DFT (PBEsol) predicts that a (001) superlattice of anatase TiO2 and SiO2 (3 and 1 cation planes in turn, stress-free, space group C2, the ideal anatase cell's axes a ≤ b) (remark: not checked against measurements) has a mean polar displacement of Ti along a of 0.011 Å, a mean polar displacement of Ti along b of 0.011 Å, a mean polar displacement of Ti along c of 0.000 Å and an ionic polarization from formal charges of 1.8 μC/cm².
DFT (PBEsol) predicts that perovskite-type SrTiO3 co-doped on the Ti sublattice with 1 Al and 1 Ta per 8 formula units (lowest-energy configuration found, zero stress, space group Pm, pseudocubic axes with a ≤ b ≤ c) (remark: not checked against measurements; omits the quantum motion that keeps real SrTiO3 non-polar; includes local shifts around the defects) has a mean polar displacement of Ti along a of 0.032 Å, a mean polar displacement of Ti along b of 0.034 Å and a mean polar displacement of Ti along c of 0.000 Å.
DFT-LDA predicts that Sr-site-substituted SrTiO3 in the perovskite structure (3 Ba per 4 f.u.) (lowest arrangement found, (001) film clamped to the lattice of SrMoO3, space group Pm, pseudocubic axes a ≤ b) (remark: not checked against measurements; for one orientation of the dopants; omits the quantum motion that keeps real SrTiO3 non-polar; includes local shifts around the defects) has a mean polar displacement of Ti along a of 0.056 Å, a mean polar displacement of Ti along b of 0.056 Å and a mean polar displacement of Ti along c of 0.073 Å.
DFT (PBEsol) predicts that perovskite BaTiO3 with 5 Sn for Ti in 8 formula units (one quasi-random cell, stress-free, space group Amm2, pseudocubic axes a ≤ b ≤ c) (remark: not checked against measurements; includes local shifts around the defects) has a mean polar displacement of Ti along a of 0.000 Å, a mean polar displacement of Ti along b of 0.095 Å, a mean polar displacement of Ti along c of 0.095 Å and an ionic polarization from formal charges of 8.1 μC/cm².
DFT-LDA predicts that perovskite SrTiO3 with 2 Y substituting for Ti and 1 O vacancy per 4 formula units (lowest-energy configuration found, zero stress, space group Pm, pseudocubic axes with a ≤ b ≤ c) (remark: not checked against measurements; omits the quantum motion that keeps real SrTiO3 non-polar; includes local shifts around the defects) has a mean polar displacement of Ti along a of 0.034 Å, a mean polar displacement of Ti along b of 0.058 Å, a mean polar displacement of Ti along c of 0.000 Å and an ionic polarization from formal charges of 2.2 μC/cm².
DFT-LDA gives Sr-site-substituted SrTiO3 in the perovskite structure (1 Ba per 8 f.u.) (stress-free, space group P1, pseudocubic axes a ≤ b ≤ c) (remark: not checked against measurements; functionals disagree on how polar it is; omits the quantum motion that keeps real SrTiO3 non-polar; includes local shifts around the defects) a mean polar displacement of Ti along a of 0.014 Å, a mean polar displacement of Ti along b of 0.019 Å and a mean polar displacement of Ti along c of 0.012 Å.
r2SCAN+rVV10 gives a (001)-oriented SrTiO3/LaAlO3 perovskite superlattice (P4bm phase, stress-free 2/2 cation-layer sequence, a ≤ b along the pseudocubic axes) (remark: not checked against measurements; omits the quantum motion that keeps real SrTiO3 non-polar) a mean polar displacement of Ti along a of 0.000 Å, a mean polar displacement of Ti along b of 0.000 Å, a mean polar displacement of Ti along c of 0.089 Å and an ionic polarization from formal charges of 4.4 μC/cm².
DFT-LDA gives rutile-phase TiO2 containing 1 Mg in place of Ti and 1 vacant O site per 8 formula units (stress-free Cm structure, most stable atomic arrangement found, ideal rutile cell setting (a ≤ b)) (remark: not checked against measurements; undoped rutile TiO2 comes out much too soft; includes local shifts around the defects) a mean polar displacement of Ti along a of 0.004 Å, a mean polar displacement of Ti along b of 0.004 Å and a mean polar displacement of Ti along c of 0.094 Å.
DFT-LDA predicts that zinc-doped TiO2 anatase with interstitial hydrogen (1 Zn in place of Ti and 2 H_int in 8 formula units) (most stable configuration found, fully relaxed cell, P1 symmetry, ideal anatase axes with a ≤ b) (remark: not checked against measurements; includes local shifts around the defects) has a mean polar displacement of Ti along a of 0.024 Å, a mean polar displacement of Ti along b of 0.006 Å, a mean polar displacement of Ti along c of 0.001 Å and an ionic polarization from formal charges of 3.4 μC/cm².
DFT (PBEsol) predicts that perovskite-phase SrTiO3 ((110) film at +2% biaxial strain, space group Cc, pseudocubic axes a ≤ b) (remark: not checked against measurements; omits the quantum motion that keeps real SrTiO3 non-polar) has a mean polar displacement of Ti along a of 0.077 Å, a mean polar displacement of Ti along b of 0.077 Å and a mean polar displacement of Ti along c of 0.111 Å.
DFT-LDA predicts that perovskite SrTiO3 with 1 Ti replaced by Y and 1 O by F in a supercell of 8 formula units (minimum-energy configuration among those sampled, fully optimized, P1 symmetry, a ≤ b ≤ c in pseudocubic notation) (remark: not checked against measurements; omits the quantum motion that keeps real SrTiO3 non-polar; includes local shifts around the defects) has a mean polar displacement of Ti along a of 0.063 Å, a mean polar displacement of Ti along b of 0.078 Å and a mean polar displacement of Ti along c of 0.076 Å.
r2SCAN+rVV10 predicts that rutile-phase TiO2 containing 1 Zn and 2 Ta in place of Ti atoms per 8 formula units (lowest-energy ordering found, stress-free Imm2 structure, ideal rutile setting with a ≤ b) (remark: not checked against measurements; functionals disagree on whether it's polar; undoped rutile TiO2 comes out much too soft; includes local shifts around the defects) has a mean polar displacement of Ti along a of 0.019 Å, a mean polar displacement of Ti along b of 0.019 Å and a mean polar displacement of Ti along c of 0.000 Å.